First-principles data

DD-PBE0 predicts that interstitial O in amorphous Ga-Zn oxide (Ga:Zn = 1:2) (at a site where it rests at charge 0 as a peroxide ion, with O bonded to Ga at 1.86 Å, Zn at 2.09 Å, and O bonded to Zn at 1.91 Å, Zn at 2.12 Å) (remark: a learned potential made the glass; not checked against measurements, and a related check on crystals missed; a single hole may be bound too weakly; one site in one model; includes a lasting rearrangement of the glass; a lower form of another sort isn't counted) has a (0/1-) level's depth below the conduction band minimum of 1.52 eV, a (1-/2-) level's depth below the conduction band minimum of 2.21 eV, a (0/1-) level relative to the valence band maximum of 2.47 eV and a (1-/2-) level relative to the valence band maximum of 1.77 eV. r2SCAN+rVV10 with spin–orbit coupling gives ruthenium on the nitrogen site in freestanding monolayer h-BN (remark: the conduction band edge is a weakly bound state; such values missed their lab check) a (1+/0) level's depth below the conduction band minimum of 4.90 eV and a (0/1-) level's depth below the conduction band minimum of 2.00 eV.